Computed values

We ran vdW-DF-cx on tetragonal Ti2NbRu3 (P4/mmm) and found that its DOS near E_F (about ±0.2 eV) is 0.542 states/eV per atom.